When the (001) surface of Sc2InN3 (space group Pmmn) (9.6 Å film) is calculated with r²SCAN+D3(BJ)+SOC, the surface energy σ is 2.28 J/m^2.
When the (101) surface of V4MoIr5 (space group P4/mmm) (8.1 Å film) is calculated with DFT-PBEsol, the surface energy σ is 3.23 J/m^2.
We ran DFT (r2SCAN) on the (11-20) surface of BaYZn2Ge2 (space group P-3m1) (6.4 Å film) and found that its surface energy σ is 0.97 J/m^2.
We ran DFT (r2SCAN) on the Nb₃Rh₇ (100) surface (space group C2/m) (film thickness 13.7 Å) and found that its surface energy σ is 2.47 J/m^2.
We ran DFT (LDA) on the (010) surface of InGa2AsSb2 (space group Cm) (8.6 Å film) (remark: doubtful: it includes the strain energy of another functional's geometry) and found that its surface energy σ is 0.60 J/m^2.
When the Sr₂ZnGeN (010) surface (space group P2₁/m) (film thickness 9.4 Å) is calculated with hybrid DFT (HSE06) (remark: doubtful: it includes the strain energy of another functional's geometry), the surface energy σ is 0.90 J/m^2.
We ran hybrid DFT (HSE06) on the (10-10) surface of Sc2Ni3Zn (space group P63/mmc) (4.3 Å film) (remark: doubtful: it includes the strain energy of another functional's geometry) and found that its surface energy σ is 1.64 J/m^2.
We ran DFT (r2SCAN) on the Mg₃HfAu₄ (110) surface (space group P4/mmm) (film thickness 9.1 Å) and found that its surface energy σ is 1.10 J/m^2.
When the (010) surface of Zr2NiCu (space group P21/m) (8.3 Å film) is calculated with BLYP (remark: doubtful: it includes the strain energy of another functional's geometry), the surface energy σ is 1.56 J/m^2.
When the ordered In₀.₅Ga₀.₅S (010) surface (space group P2₁/m) (film thickness 5.5 Å) is calculated with DFT-PBEsol, the surface energy σ is 0.33 J/m^2.
We ran HISS on the V₃SiC (110) surface (space group Cmcm) (film thickness 11.5 Å) (remark: doubtful: it includes the strain energy of another functional's geometry) and found that its surface energy σ is 3.16 J/m^2.
When the InGa₄Bi (112̄0) surface (space group P6/mmm) (film thickness 7.1 Å) is calculated with DFT-PBEsol, the surface energy σ is 0.45 J/m^2.